Computed values

1. SiO2/Si(110) interface, Si atom (bonded to 1 O at 1.88 Å and 3 Si at 2.34 to 2.37 Å; 2.5 Å from the defect's centre; 0.8 Å into the Si from the interface) at interstitial H (charge +1; 1.3 Å into the amorphous SiO2 from the interface) in a stack: r²SCAN ΔSCF on HSE06 geometries (remark: atoms' shifts narrowly missed their lab check; one small model of the interface; the frozen core made Si's shifts 12% too large in test molecules) Si 2p core-level shift relative to the same atom in the defect-free structure 0.71 eV
2. diamond cubic Si, complex formed by a C interstitial defect and a B substitutional, charge +1, atom: Si with 1 C at 2.05 Å, 3 Si at 2.35 to 2.40 Å and 1 B at 2.65 Å, 2.0 Å from the defect: HSE06 ΔSCF on r²SCAN geometries (remark: such values missed their lab check; one k-point can split like atoms by about 0.3 eV; the frozen core may make Si's shifts 10 to 20% too large) Si 2p XPS chemical shift relative to the defect-free host 1.15 eV
3. SiO2 on (1-100) 4H-SiC, Si atom (bonded to 4 C at 1.88 to 1.89 Å; 6.4 Å into the 4H-SiC from the interface) in a stack: HSE06 ΔSCF (remark: atoms' shifts narrowly missed their lab check; one small model of the interface; the frozen core made Si's shifts 12% too large in test molecules) Si 2p core-level shift with respect to the mean binding energy in the 4H-SiC interior 0.00 eV